Task: estimate the r2SCANh result for triclinic Au2SSe3SnSr (space group P1).
Answer: theoretical VBM–CBM gap 1.4 eV

Task: estimate the hybrid DFT (HSE06) result for an I atom occupying a Se lattice site in tetragonal AgAl3As2Se2 (space group P-4m2) (1 in 8).
Answer: theoretical maximum gap around the Fermi energy 1.909 eV and theoretical E_gap (HOMO-LUMO) 0.000 eV